Calculated properties

Formula & Symmetry & Functional & Dimensionless e-ph coupling constant \\
\hline
Zr2Ge & #140 & linear response in r2SCAN & 0.25 \\
Rh3LaP & #107 & linear response in r2SCAN & 0.38 \\
NbSiAs & #129 & linear response in PBEsol & 0.18 \\
MoP2 & Cmc21 & linear response in r2SCAN & 0.18 \\
delta-InNi & - & linear response in r2SCAN & 0.36 \\
InZr3N2 & P63/mmc & linear response in r2SCAN & 0.69 \\
Sc2SbO & #59 & linear response in r2SCAN & 0.38 \\
Cu3SbSe4 & #121 & linear response in r2SCAN & 0.21 \\
AgPd2Ca6 & #162 & linear response in r2SCAN & 0.244 \\
Mo2NiB2 & Immm & linear response in r2SCAN & 0.246 \\
cubic Laves phase LuAl2 & Fd-3m & linear response in r2SCAN & 0.345 \\
Nb4CoSi & P4/mcc & linear response in r2SCAN & 0.73 \\
BiSc2O2 & I4/mmm & linear response in PBEsol & 0.54 \\
GaSc8S4 & #87 & linear response in r2SCAN & 0.24 \\
Mo2PrSi2C & #123 & linear response in r2SCAN & 0.76 \\
Hf3BN2 & #71 & linear response in r2SCAN & 0.42 \\
Zr2CS MAX phase & - & linear response in r2SCAN & 0.16 \\
Hf5TaC4 & C2/m & linear response in r2SCAN & 0.61 \\
Ti3N2 & R-3c & linear response in r2SCAN & 0.37 \\
In2Rh3S2 shandite & - & linear response in PBEsol & 0.45 \\
spinel Rh2CuS4 & #227 & linear response in r2SCAN & 0.63 \\
Sc4AsSe3 & #221 & linear response in r2SCAN & 0.51 \\
Sc5GeS5 & #12 & linear response in r2SCAN & 0.18 \\
YZr3N4 & Pm-3m & linear response in r2SCAN & 0.70 \\